DFT results

RuRh<sub>2</sub>Pt (I-4m2, No. 119); HSE; electronic density of states near the Fermi level (within about 0.4 eV) 0.897 states/eV per atom
Mg2Pt9Sb (P4/mmm); HSE; electronic density of states near the Fermi level (within about 0.4 eV) 0.471 states/eV per atom
ordered Ta<sub>0.2</sub>Nb<sub>0.8</sub>C (R-3m, No. 166), neutral V<sub>C</sub> (site 1 of 3), calculated in a cell of 40 atoms; r2SCAN+SOC; electronic density of states near the Fermi level (within about 0.4 eV) 0.362 states/eV per atom
ZrZnInAl (Pmmm, No. 47), Pb<sub>In</sub>, 1 out of 8; HSE12s; electronic density of states near the Fermi level (within about 0.4 eV) 0.243 states/eV per atom
ordered Hf<sub>0.625</sub>Zr<sub>0.375</sub>C (P3m1, No. 156); GGA-PBEsol; electronic density of states near the Fermi level (within about 0.4 eV) 0.163 states/eV per atom
WMo<sub>2</sub>SnS<sub>8</sub> (P3m1, No. 156), neutral V<sub>S</sub> (site 2 of 8), calculated in a cell of 36 atoms; HSE; electronic density of states near the Fermi level (within about 0.4 eV) 0.073 states/eV per atom
Ti<sub>5</sub>TaIr<sub>2</sub> (P-4m2, No. 115); r2SCAN+rVV10; electronic density of states near the Fermi level (within about 0.4 eV) 1.078 states/eV per atom
TiMo<sub>5</sub>PtAl (Pmm2, No. 25), neutral Mo<sub>Pt</sub>, calculated in a cell of 32 atoms; vdW-DF2; electronic density of states near the Fermi level (within about 0.4 eV) 0.928 states/eV per atom